Calculated properties

Ag2CuSn [P21/m]; LDA (VWN); density of electronic states g(E) within roughly 0.2 eV on either side of the Fermi level: 0.250 states/eV per atom
MnCoNi6 [C2/m], under biaxial strain of +0.5% in the (001) plane; DFT (PBE); density of electronic states g(E) within roughly 0.2 eV on either side of the Fermi level: 1.309 states/eV per atom; spin polarization near E_F: -64.68 %; maximum local spin moment: 3.283 Bohr magnetons; strain energy per atom: 0.500 meV atom⁻¹; average of the two in-plane principal stresses (tension taken as positive): 1.433 GPa
In3AlAs3Bi [R3m]; DFT (PBEsol); density of electronic states g(E) within roughly 0.2 eV on either side of the Fermi level: 0.100 states/eV per atom
Mn [Fm-3m]; DFT (LDA) (remark: doubtful); density of electronic states g(E) within roughly 0.2 eV on either side of the Fermi level: 1.526 states/eV per atom; average electron speed at the Fermi level: 3.952 10⁵ m/s
Zr2Ni [I4/mcm]; RPBE; density of electronic states g(E) within roughly 0.2 eV on either side of the Fermi level: 1.023 states/eV per atom
Ag2Sb [P4/nmm]; DFT (LDA); density of electronic states g(E) within roughly 0.2 eV on either side of the Fermi level: 0.359 states/eV per atom
NbWS2Se2, isolated sheet; GFN1-xTB (tight binding); density of electronic states g(E) within roughly 0.2 eV on either side of the Fermi level: 0.711 states/eV per atom
HfWN2 [P-3m1]; DFT (PBEsol); density of electronic states g(E) within roughly 0.2 eV on either side of the Fermi level: 0.227 states/eV per atom
IrCu2Al3 [Cmmm], under biaxial strain of +2.4% in the (001) plane; DFT (LDA); density of electronic states g(E) within roughly 0.2 eV on either side of the Fermi level: 0.254 states/eV per atom; strain energy per atom: 7.790 meV atom⁻¹; average of the two in-plane principal stresses (tension taken as positive): 4.209 GPa
NiFe [R-3m], [11-20] axis strained uniaxially by -2%; DFT (PBE); density of electronic states g(E) within roughly 0.2 eV on either side of the Fermi level: 0.918 states/eV per atom; average electron speed at the Fermi level: 3.430 10⁵ m/s; spin polarization near E_F: -40.71 %; maximum local spin moment: 2.376 Bohr magnetons; vs experimental value: unstrained Fe0.5Ni0.5 (alloy, Fm-3m): ordered moment = 2.54 μB (single crystal, for Fe, 300 K, disordered, neutron scattering)
ruthenium monoarsenide (RuAs) [Pnma], [001] axis strained uniaxially by -1%; SCAN; density of electronic states g(E) within roughly 0.2 eV on either side of the Fermi level: 0.680 states/eV per atom
Pd2Ge [P63/mmc], P = 12 GPa; revPBE; density of electronic states g(E) within roughly 0.2 eV on either side of the Fermi level: 0.480 states/eV per atom
In3NiSn [Cm]; DFT (LDA); density of electronic states g(E) within roughly 0.2 eV on either side of the Fermi level: 0.481 states/eV per atom
Hf2CSi [Pmmn]; DFT (PBE); density of electronic states g(E) within roughly 0.2 eV on either side of the Fermi level: 0.266 states/eV per atom
PdAuGe2 [Pmn21]; DFT (PBEsol); density of electronic states g(E) within roughly 0.2 eV on either side of the Fermi level: 0.402 states/eV per atom
Sr2RuHfO6 [I4/m]; DFT (PBE); density of electronic states g(E) within roughly 0.2 eV on either side of the Fermi level: 0.277 states/eV per atom; spin polarization near E_F: -98.71 %; maximum local spin moment: 1.462 Bohr magnetons